Calculated properties

When Li4SnIrO6 (No. 5) is calculated with r²SCAN, the electron DOS effective mass is 15 m0, the effective density of states for electrons at room temperature is 1.5e+21 cm⁻³, the splitting between the lowest CB and the next like-spin CB is 2.66 eV, the hole effective mass is 3.7 m0, the valence-band density-of-states effective mass is 3.9 m0 and the effective density of states for holes at room temperature is 1.9e+20 cm⁻³.
We ran r²SCAN on Ti3InH (No. 221) and found that its real part of the relative permittivity at 633 nm is -1.7 and its imaginary relative permittivity (2nk) at 633 nm is 21.
We ran r²SCAN on MgMnN2 (No. 166) and found that its band gap pressure coefficient is 4.8 meV/GPa, its computed band gap volume deformation potential is -1.04 eV, its computed rate of change of the minimum vertical gap with the natural logarithm of volume is -1.12 eV, its logarithmic derivative of the magnetic moment with respect to volume is 0.53 and its bulk modulus is 218 GPa.
We ran r2SCAN + spin-orbit coupling on RbPbI2F (No. 123) and found that its spin-orbit-induced spin splitting in the valence band is 0.00 meV, its valence-band spin-splitting coefficient α is 0.00 eV Å, its conduction band spin-splitting energy is 0.00 meV and its coefficient α of the linear-in-k spin splitting in the conduction band is 0.00 eV Å.
When NiWO4 (P2/c) is calculated with r2SCAN+U, the C11 is 245 GPa, the C12 is 130 GPa, the C13 is 122 GPa, the C22 is 269 GPa, the C23 is 120 GPa and the C33 is 331 GPa.
We ran r2SCAN+U on BaTi8O16 (No. 2) and found that its C11 is 288 GPa, its C12 is 82.0 GPa, its C13 is 79.8 GPa, its C22 is 192 GPa, its C23 is 114 GPa and its C33 is 212 GPa.
We ran r2SCAN+rVV10 on La2GeTe (Pmmn) and found that its real part of the relative permittivity at 633 nm is 6.7 and its imaginary relative permittivity (2nk) at 633 nm is 9.3.
When Sc6SnGe2Se3 (No. 12) is calculated with r²SCAN, the unscreened plasma frequency is 2.26 eV, the r.m.s. Fermi speed is 4.62 ×10⁵ m/s, the bulk resistivity × electron mean free path is 48.6 ×10⁻¹⁶ Ω m², the minimum plasma energy ħω_p is 2.02 eV, the largest principal plasma frequency is 2.56 eV and the ρλ product along the best axis is 42.0 ×10⁻¹⁶ Ω m².